| Compound | Method | Remark | Result |
|---|---|---|---|
| adsorbed B atom on Pt(111) | rev-vdW-DF2 | - | shortest B-Pt distance (adsorbate B, surface Pt) 1.98 Å |
| BC/PtSi(011), Si-terminated, axes b < a < c | rev-vdW-DF2 | the surface itself rearranges | shortest B-Pt distance (adsorbate B, surface Pt) 1.99 Å; shortest C-Si distance (adsorbate C, surface Si) 1.87 Å; shortest C-Pt distance (adsorbate C, surface Pt) 2.35 Å; length of the B–C bond in the adsorbed state 1.46 Å |